Computed values

Al$_{19}$Co$_{6}$(010) slab (C2/m, #12), treated as non-magnetic / r2SCAN / specific surface energy 1.4 J/m^2
MoTi$_{3}$B$_{4}$ (Pm, #6) / r2SCAN / E$_{f}$ -0.9 eV/atom
ZnLiKP$_{2}$O$_{7}$ (P2$_{1}$/c, #14) / r2SCAN / shear modulus μ 22 GPa / E 57 GPa
Bi$_{2}$Te$_{3}$ (C2/m, #12), H$_\text{i}$ defect / r2SCAN+rVV10, against HSE06's band edges / ΔE$_{form}$(H_i, q = +1) at the VBM 0.69 eV
Nb3N2 (R-3c), neutral N vacancy / r2SCAN / change in net magnetic moment per vacancy 0.00 μB
CdRbGe (P2$_{1}$/c, #14) / r2SCAN / E$_{f}$ -0.1 eV/atom
HgAg$_{2}$SiTeSe$_{3}$ (P1, #1) / G0W0 with spin-orbit coupling / computed band gap 1.6 eV
davidlloydite (Zn$_{3}$(AsO$_{4}$)$_{2}$·4H$_{2}$O) / HSE06 / computed smallest direct band-gap energy E$_{g}$,dir 5.24 eV / computed E$_{gap}$ with SO coupling 5.17 eV / crystallographic density D$_{x}$ 3.62 g/cm3 / signed distance to the hull of all other phases (positive above) 7 meV/atom
Ru$_{4}$U$_{2}$Y$_{3}$ (C2/m, #12) / r2SCAN / E$_{f}$ -0.4 eV/atom
Ta6Al7 (R-3m) / r2SCAN, from the Fermi surface / mean intraband plasma frequency 3.64 eV
AlCdAgTe$_{3}$ (P-4, #81) / r2SCAN+rVV10 / net magnetization 0.0 μB per atom
RbNbO3 (P-1), (001) surface / r2SCAN / specific surface energy 0.3 J/m^2
clinopyroxene CoSrGe$_{2}$O$_{6}$(110) slab / r2SCAN / specific surface energy 0.8 J/m^2
V$_{2}$PdO$_{6}$ (C2/c, #15) / r2SCAN+U / crystallographic density D$_{x}$ 4.03 g/cm3 / signed distance to the hull of all other phases (positive above) 24 meV/atom
InPrTe$_{2}$(0001) slab (R-3m, #166) / r2SCAN / E$_{ads}$ of OOH (r2SCAN) 3.72 eV
BiGaTeO6 (P312) / r2SCAN+rVV10 / net magnetization 0.0 μB per atom
Ga$_{2}$Pt$_{3}$Nd (P6/mmm, #191) / r2SCAN / E$_{f}$ -1.0 eV/atom
Ru$_{2}$W (I4$_{1}$/amd, #141) / r2SCAN / shear modulus μ 133 GPa / E 351 GPa
monoclinic VLiO$_{3}$ / r2SCAN+rVV10 / volume per atom 11 A^3/atom
β-AlAgO$_{2}$ / HSE06 / E$_{f}$ -2.0 eV/atom
In$_{26}$TlP$_{27}$ (F-43m, #216) / r2SCAN+rVV10 / volume per atom 26 A^3/atom
SnPO$_{5}$H (P-1, #2) / HSE06 / computed band gap 5.3 eV
Sm2CuGe2O8 (#8) / r2SCAN (remark: 4f moments left out) / net magnetization 0.0 μB per atom
Cu$_{8}$Ag$_{16}$SbP$_{7}$S$_{32}$ (I-4, #82) / r2SCANh / net magnetization 0.0 μB per atom